Formula	Space group	System	Method	Remark	Result
MgO	-	Na(Mg) defect, charge 0, spin 1/2, about Cs symmetry, nucleus: Mg with 6 O at 2.02 to 2.13 Å, 2.13 Å from the atom with the most spin	PBEsol on HSE06 geometries	HSE06, which gave the structure, may spread the hole too far; its structure isn't quite that of the measured centre	magnesium-25 quadrupole coupling constant eQV_zz/h -0.69 MHz; N↑ − N↓ in the atom's Voronoi cell 0.003 electrons
α-Al2O3	R-3c	Mg on Al's site next to Si on Al's site, charge -1, spin 1/2, about C1 symmetry, nucleus: Mg with 6 O at 1.94 to 2.09 Å, part of the defect, 3.11 Å from the atom with the most spin	PBEsol on HSE06 geometries	this charge is never the stable one	magnesium-25 quadrupole coupling constant eQV_zz/h 3.32 MHz; N↑ − N↓ in the atom's Voronoi cell 0.001 electrons
C	Fd-3m	Mg on C's site next to a vacancy of C, charge -1, spin 3/2, about C2h symmetry, nucleus: Mg with 6 C at 2.06 to 2.09 Å, part of the defect, 2.08 Å from the atom with the most spin	hybrid DFT (HSE06)	the ground state is unsure	magnesium-25 quadrupole coupling constant eQV_zz/h 25.4 MHz; ηQ 0.49; N↑ − N↓ in the atom's Voronoi cell 0.111 electrons; Ns↑ − Ns↓ in the atom's PAW sphere -0.011 electrons; l = 1 component of the spin population in the atom's PAW sphere 0.020 electrons; atomic d spin population ρd (PAW sphere) 0.049 electrons
ferroelectric orthorhombic HfO₂	-	Mg(Hf)-V(O) pair, charge -1, spin 1/2, on the O site with 3 Hf at a mean 2.10 Å, about C1 symmetry, nucleus: Mg with 6 O at 2.10 to 2.47 Å, part of the defect, 3.95 Å from the atom with the most spin	hybrid DFT (HSE06)	the electron may be partly the host's own	magnesium-25 quadrupole coupling constant eQV_zz/h -7.52 MHz; ηQ 0.64; N↑ − N↓ in the atom's Voronoi cell 0.128 electrons; Ns↑ − Ns↓ in the atom's PAW sphere 0.005 electrons; l = 1 component of the spin population in the atom's PAW sphere 0.005 electrons; atomic d spin population ρd (PAW sphere) 0.002 electrons